Relaxed structures from a DFT study of the gas-phase oxidative addition RhH(CO)3 + HBr → RhH2Br(CO)3

They can include metastable forms and fragments. Learned potentials proposed many of the starting structures.

A free molecule (1 Br, 3 C, 2 H, 3 O and 1 Rh atoms, singlet), relaxed in ωB97X-D3(BJ):
10
pbc="F F F"
Rh 0.168 -0.141 -0.084
Br -0.381 -0.515 2.37
C -0.981 -1.613 -0.59
O -1.61 -2.509 -0.866
C -1.247 1.335 -0.145
O -2.036 2.14 -0.142
C 1.671 0.976 0.403
O 2.578 1.578 0.703
H 0.583 0.009 -1.583
H 1.254 -1.26 -0.064
